Calculated properties

When Rh-site Pd (Pd_Rh) (next to 1 Au and 6 La) in rhombohedral AuCoRh₂La₆ (R3) (1 out of 8) is calculated with r2SCAN, the substitution energy E_sub is 0.1 eV.

We ran PET-OMAD-S+D3(BJ) (machine-learned potential) on Si substituting for P (site 2 of 4) in Ga4NP2As (Cm) (1 in 12) and found that its substitution energy E_sub is 1.6 eV.

When Ge-site Pt (Pt_Ge) in chalcopyrite ZGP (I4̄2d) (1 out of 8) is calculated with r2SCAN, the substitution energy E_sub is 0.9 eV.

We ran r²SCAN+rVV10 on Si-site Sn (Sn_Si) (site 3 of 3) in orthorhombic GaIr₃Y₂Si₄ (C222) (1 out of 12) (remark: doubtful: it includes the strain energy of another functional's geometry) and found that its substitution energy E_sub is 0.7 eV.

We ran r2SCAN on As-site Te (Te_As) (site 1 of 3) in monoclinic Pt₄SrAs₆ (C2/c) (1 out of 24) and found that its substitution energy E_sub is 0.8 eV.

We ran HSE06 on O-site Si (Si_O) in pyrite-type stannic oxide (Pa3̄) (1 out of 16) (remark: doubtful: it includes the strain energy of another functional's geometry) and found that its substitution energy E_sub is 5.8 eV.

We ran MACE-MPA-0 (machine-learned potential) on Ta-site As (As_Ta) in TiAl3-type Pd₃Ta (1 out of 9) and found that its substitution energy E_sub is 1.1 eV.

We ran r²SCAN+SOC on Cd substituting for Mg in MgY4Ga3 (P4/mmm) (1 in 4) (remark: doubtful: it includes the strain energy of another functional's geometry) and found that its substitution energy E_sub is -0.6 eV.